| compound | space group | case | method | result |
|---|---|---|---|---|
| CaCdFeAlO5 | P212121, No. 19 | - | DFT-r2SCAN | largest atomic moment 3.78 μB; magnetisation 0.00 T; lead of parallel spins over the best other order -233 meV per magnetic atom |
| Zn4GeTe5 | Imm2, No. 44 | - | r2SCAN+rVV10 | net moment 0.00 μB per atom |
| RbAlTe2 | C2/c | - | r2SCAN+rVV10 | density 4.06 g/cm³; energy above competing phases 23 meV/atom; cohesive energy 3.34 eV/atom |
| Cd3Te2Cl2 | P42/nmc | - | r2SCAN+rVV10 | net moment 0.00 μB per atom |
| CaYScO4 | Pnma, No. 62 | - | DFT-r2SCAN | energy of formation -3.66 eV per atom |
| Li2HfN2 | P63/mmc, No. 194 | neutral N vacancy defect, N-rich limit | DFT-PBEsol | defect formation energy 2.72 eV |
| Ba2RhPd | R-3m, No. 166 | - | DFT-r2SCAN | density 5.27 g/cm³; energy above competing phases 121 meV/atom; cohesive energy 3.69 eV/atom; states at Fermi level 0.49 per eV per atom |
| Hf2Hg4Zn | P4/mmm, No. 123 | - | DFT-r2SCAN | volume 20.9 Å³ per atom |
| CdGa2GeAs4 | I-42m | - | r2SCAN, with faces that a learned potential relaxed and DFT didn't | formation energy of a 5 nm particle, from slabs that a learned potential relaxed and DFT didn't -0.135 eV per atom |
| Ba4Sn3O10 | Cmce, No. 64 | K at the Ba position | the study of a defect (r2SCAN, against HSE06's band edges, with one trapped carrier's self-interaction removed) | defect's formation energy in mid-gap, under the growth that favours it -0.15 eV |
| CoCr2O6 | P42/mnm | - | DFT-r2SCAN | density 5.26 g/cm³; energy above competing phases 16 meV/atom; cohesive energy 5.02 eV/atom; states at Fermi level 0.15 per eV per atom |
| MgAl26As26Te(110) slab | F-43m, No. 216 | - | DFT-r2SCAN | surface energy 0.82 J/m² |
| LaPd3Se4 | Pm-3n, No. 223 | - | DFT-r2SCAN | energy of formation -0.99 eV per atom |
| Sr9B8O7N12 | Pm, No. 6 | - | r2SCAN+rVV10 | bulk modulus 68 GPa |
| Hf2Sn(201) slab | C2/m, No. 12 | - | DFT-r2SCAN | surface energy 1.56 J/m² |
| Ca3Mg2As2Te2 | R-3m, No. 166 | - | diffusion Monte Carlo on cohesion (with LDA's fixed nodes, against r2SCAN+rVV10) | correction by diffusion Monte Carlo to the cohesive energy -0.17 eV per atom |
| Sr3SnH2 | Cmcm | start: r²SCAN | G0W0@r2SCAN | least direct gap by G0W0 from r2SCAN 0.86 eV; excess of the least direct gap over the band gap by G0W0 from r2SCAN 0.00 eV |
| YInO3 | P63cm | - | DFT-r2SCAN | energy of formation -2.86 eV per atom |
| Ti3TaN4 | Pm-3m, No. 221 | - | DFT-r2SCAN | net moment 0.00 μB per atom |
| MgNi7Si4O16 | R-3m | (10-14) surface | r2SCAN+U | ionization potential 6.97 eV |
| Mg6Ti2N | P-3m1 | - | DFT-r2SCAN | volume 18.6 Å³ per atom |
| LaW4B4 | P42/n, No. 86 | - | DFT-r2SCAN | energy of formation -0.23 eV per atom |
| K3Ir6Ge5Si | Imm2, No. 44 | - | DFT-r2SCAN | bulk modulus 60 GPa |
| Fe2NiGa inverse Heusler alloy | - | - | DFT-r2SCAN | density 8.52 g/cm³; cohesive energy 4.39 eV/atom; states at Fermi level 0.412 per eV per atom |